crystal  symmetry  case  functional  result  experiment
Hf2ZrBa3O9  P4/mmm, no. 123  -  PBEsol  electron effective mass m* 0.51 m₀  -
Hf2LaKSe6  P4/mmm, no. 123  under an applied pressure of 8 GPa  PBE  lattice parameter a 5.026 Å; unit-cell parameter c 10.09 Å; theoretical density 6.573 g cm⁻³; average nearest-neighbor distance ⟨dNN⟩ 2.708 Å; smallest first-neighbour distance of lanthanum 3.334 Å; first-shell La bond distance (max.) 3.554 Å  -
RuTiBa2O6  P4/mmm, no. 123  -  r2SCAN  electronic DOS in a window of about ±0.2 eV centered on the Fermi energy 0.144 states/eV per atom; spin polarization near EF -83.59 %  -
InZn3  I4/mmm, no. 139  -  PBE  electronic DOS in a window of about ±0.2 eV centered on the Fermi energy 0.304 states/eV per atom; mean magnitude of the group velocity on the Fermi surface 15.07 10⁵ m/s  -
hcp elemental tin  -  under an applied pressure of 4.5 GPa  r2SCAN  calculated energy band gap 0.0 eV  Sn (α (gray tin), Fd-3m) at ambient pressure: band gap = 0.0 eV (zero-gap)
AlGaIn2S6  R3, no. 146  -  MACE-MPA-0 (machine-learned potential)  lowest ω_opt(Γ) (< 0 if imaginary) 56.25 cm-1  -
MoSnS4  P-6m2, no. 187  under an applied pressure of 1.5 GPa  HSE06@PBE  calculated energy band gap 0.4 eV  -
PbCdPCl  P3m1, no. 156  -  rev-vdW-DF2  formation enthalpy -0.2 eV/atom  -